Calculated properties

Task: estimate the HSE06 result for B2C2La (space group P4/mbm) (r²SCAN geometry).
Answer: a-axis ρ₀λ figure of merit in the constant-mean-free-path approximation 14.5 ×10⁻¹⁶ Ω m², ρλ along the c axis at constant λ 24.8 ×10⁻¹⁶ Ω m² and resistivity × mean free path (constant MFP, based on direction-averaged conductivity) 16.9 ×10⁻¹⁶ Ω m²

Task: estimate the r²SCAN result for AuCu3-type Ga3Sc (r²SCAN geometry).
Answer: resistivity–mean free path product, constant-λ approximation 9.22 ×10⁻¹⁶ Ω m²